Simulation summary

PBEsol run on In2Ga2S5Se in C2, no. 5, uniaxially strained by -3% along [100] finished: ΔE vs. the undeformed cell = 4.788 meV/atom, uniaxial stress (tension positive) = -2.608 GPa
PET-OMAD-S (machine-learned potential) run on MgZnO2 in R3m, no. 160, -0.5% isotropic strain within the (0001) plane finished: ΔE vs. the undeformed cell = 0.447 meV/atom, mean in-plane stress (negative in compression) = -1.218 GPa
PET-OMat-S+D3(BJ) (machine-learned potential) run on CsCl-type KH, -1.2% isotropic strain within the (001) plane finished: ΔE vs. the undeformed cell = 0.948 meV/atom, mean in-plane stress (negative in compression) = -0.710 GPa
PET-OMat-S (machine-learned potential) run on A15 Nb3Ge in Pm-3n, +1.5% uniaxial strain along [001] finished: ΔE vs. the undeformed cell = 2.240 meV/atom, uniaxial stress (tension positive) = 2.611 GPa
PET-OMat-S (machine-learned potential) run on GeS2 in I-42d, no. 122, +3% (001) biaxial strain, out-of-plane dimension fixed finished: ΔE vs. the undeformed cell = 4.503 meV/atom, mean in-plane stress (negative in compression) = 0.887 GPa
r2SCAN run on Mg5S4Te in I-4m2, no. 119, +1% isotropic strain within the (001) plane finished: ΔE vs. the undeformed cell = 0.691 meV/atom, mean in-plane stress (negative in compression) = 0.443 GPa
r2SCAN+D3(BJ) run on ScIn3AlN5 in R3m, +2% uniaxial strain along [1-100] finished: ΔE vs. the undeformed cell = 2.866 meV/atom, uniaxial stress (tension positive) = 3.283 GPa
PET-MAD-S 1.6 (machine-learned potential) run on Pd7In in I4/mmm, no. 139, uniaxially strained by +3% along [100] finished: ΔE vs. the undeformed cell = 3.583 meV/atom, uniaxial stress (tension positive) = 2.574 GPa
PET-OMAD-S (machine-learned potential) run on thortveitite-type In2Si2O7, -2.4% strain along [010], no Poisson relaxation finished: ΔE vs. the undeformed cell = 4.674 meV/atom, uniaxial stress (tension positive) = -5.269 GPa
r2SCAN run on β-HgS in F-43m, -1% uniaxial strain along [001] finished: ΔE vs. the undeformed cell = 0.147 meV/atom, uniaxial stress (tension positive) = -0.190 GPa
PBEsol run on Ca4SSe3 in Cmmm, no. 65, -2.4% isotropic strain within the (001) plane finished: ΔE vs. the undeformed cell = 10.39 meV/atom, mean in-plane stress (negative in compression) = -2.931 GPa
PET-MAD-S 1.6 (machine-learned potential) run on T′-La2CuO4 in I4/mmm, +3% biaxial strain in the (110) plane finished: ΔE vs. the undeformed cell = 20.62 meV/atom, mean in-plane stress (negative in compression) = 7.499 GPa
r2SCAN+D3(BJ) run on Cu2HgZrSe2Te2 in Fmm2, no. 42, +2% (100) biaxial strain, out-of-plane dimension fixed finished: ΔE vs. the undeformed cell = 8.331 meV/atom, mean in-plane stress (negative in compression) = 2.387 GPa
PBEsol run on CsRbHOCl in P1, +1.5% biaxial strain in the (001) plane finished: ΔE vs. the undeformed cell = 1.254 meV/atom, mean in-plane stress (negative in compression) = 0.498 GPa
Stillinger-Weber (force field) run on HgZn5S4Te2 in R3, no. 146, sheared by +1.5% between the [11-20] and [0001] axes finished: ΔE vs. the undeformed cell = 0.469 meV/atom, shearing stress = 0.419 GPa
PBEsol run on LaPtSi in I41md, no. 109, -1.5% isotropic strain within the (001) plane (remark: doubtful) finished: ΔE vs. the undeformed cell = 4.749 meV/atom
r2SCAN+rVV10 run on AuC2N3 in Cmcm, no. 63, +2.4% isotropic strain within the (001) plane finished: ΔE vs. the undeformed cell = 1.821 meV/atom, mean in-plane stress (negative in compression) = 0.835 GPa
rev-vdW-DF2 run on Cs3RbLi2P2 in Pm, no. 6, uniaxially strained by +1.5% along [100] finished: ΔE vs. the undeformed cell = 0.187 meV/atom, uniaxial stress (tension positive) = 0.111 GPa
LDA run on VNi6Bi in P4/mmm, -3% biaxial strain in the (001) plane, other dimensions held finished: ΔE vs. the undeformed cell = 34.29 meV/atom, mean in-plane stress (negative in compression) = -16.94 GPa
PBEsol run on zinc-blende BeSe in F-43m, no. 216, +3% isotropic strain within the (001) plane finished: ΔE vs. the undeformed cell = 12.24 meV/atom, mean in-plane stress (negative in compression) = 3.771 GPa
PET-OMat-S (machine-learned potential) run on KLaS2 in R-3m, no. 166, +3% strain along [1-100], no Poisson relaxation finished: ΔE vs. the undeformed cell = 6.124 meV/atom, uniaxial stress (tension positive) = 2.189 GPa
GFN1-xTB (tight binding) run on InAlP2 in I-42d, no. 122, -3% isotropic strain within the (001) plane finished: ΔE vs. the undeformed cell = 13.17 meV/atom, mean in-plane stress (negative in compression) = -3.044 GPa
PBEsol run on Mg5ZnTe6 in P-31m, no. 162, uniaxially strained by +1% along [0001] finished: ΔE vs. the undeformed cell = 0.640 meV/atom, uniaxial stress (tension positive) = 0.810 GPa
PBEsol run on BeZnO2 in I-42d, no. 122, +1.5% (100) biaxial strain, out-of-plane dimension fixed finished: ΔE vs. the undeformed cell = 3.848 meV/atom, mean in-plane stress (negative in compression) = 5.413 GPa